Q: What does r2SCAN+rVV10 give for La3YSe4 [Cmmm]?
A: The bulk modulus is 78 GPa.

Q: What does r²SCAN give for Co5Ir [No. 189]?
A: The bulk modulus is 245 GPa.

Task: estimate the r²SCAN result for Sr4Ta2O9 [No. 176].
Answer: bulk modulus 96 GPa

Q: What does r²SCAN give for Y3Ag2Zn4 [No. 12]?
A: The bulk modulus is 73 GPa.

Task: estimate the r2SCAN+rVV10 result for Cs2ZnBr4 [No. 62].
Answer: bulk modulus 15 GPa

Task: estimate the r2SCAN+rVV10 result for C6H14N4O2 [No. 15].
Answer: bulk modulus 24 GPa

Task: estimate the r²SCAN result for KHSeO3 [No. 2].
Answer: bulk modulus 24 GPa

Q: What does r²SCAN give for IrP2 [No. 14]?
A: The bulk modulus is 208 GPa.

Task: estimate the r2SCAN+rVV10 result for CsHoCoSe3 [No. 63].
Answer: bulk modulus 30 GPa

Task: estimate the r²SCAN result for YMg2Sn2 [No. 123].
Answer: bulk modulus 56 GPa

Task: estimate the r2SCAN+U result for MnCrNbO6 [No. 102].
Answer: bulk modulus 231 GPa

Task: estimate the r²SCAN result for Sc2Rh2Al [Immm].
Answer: bulk modulus 133 GPa

Task: estimate the r²SCAN result for β-HfMo2O8.
Answer: bulk modulus 107 GPa

Task: estimate the r²SCAN result for BaIr2GaAs [No. 107].
Answer: bulk modulus 77 GPa

Q: What does r2SCAN+rVV10 give for LaSnBi2 [No. 123]?
A: The bulk modulus is 58 GPa.

Task: estimate the r2SCAN+U result for Cr2MoF8 [No. 12].
Answer: bulk modulus 76 GPa

Q: What does r²SCAN give for V2Ru3Pt3 [Pmmm]?
A: The bulk modulus is 296 GPa.

Q: What does r2SCAN+U give for NiGeIrO6 [No. 163]?
A: The bulk modulus is 161 GPa.

Task: estimate the r²SCAN result for ScFeRh4Ga2 [No. 123].
Answer: bulk modulus 198 GPa

Task: estimate the r²SCAN result for NiRuIrPt [No. 99].
Answer: bulk modulus 286 GPa

Task: estimate the r²SCAN result for MgGeP [No. 166].
Answer: bulk modulus 60 GPa

Task: estimate the r²SCAN result for LaIrGeSi [No. 63].
Answer: bulk modulus 120 GPa

Q: What does r2SCAN+U give for YMnAlO5 [Pbam]?
A: The bulk modulus is 196 GPa.

Q: What does r²SCAN give for Y4In2O [No. 11]?
A: The bulk modulus is 58 GPa.